{"compound": "RbNiBr3", "space_group": "P63/mmc", "system": "(10-10) surface, 18.8 Å film", "method": "PBEsol", "remark": "not the ground state", "ionization potential [eV]": 4.62}